InMg2NaTe4 (space group I-42m, #121) / the study of doping limits (r²SCAN+rVV10, against HSE06's band edges) / p-type Fermi-level pinning energy above the valence-band maximum: 1.10 eV / n-type pinning energy below the CBM: 0.74 eV / doping limit (lesser of n-type and p-type): 0.74 eV
BeMgTe2 (space group I-42d, #122) / the study of doping limits (r²SCAN, against HSE06's band edges) / p-type Fermi-level pinning energy above the valence-band maximum: -0.29 eV / n-type pinning energy below the CBM: 0.62 eV
PtZn4O6 (space group Immm, #71) / the study of doping limits (r²SCAN, against HSE06's band edges) / p-type Fermi-level pinning energy above the valence-band maximum: 1.28 eV / n-type pinning energy below the CBM: 1.47 eV / doping limit (lesser of n-type and p-type): 1.28 eV
InGa4As5 (space group P21) / the study of doping limits (r²SCAN+rVV10, against HSE06's band edges) / p-type Fermi-level pinning energy above the valence-band maximum: -0.94 eV / n-type pinning energy below the CBM: -0.33 eV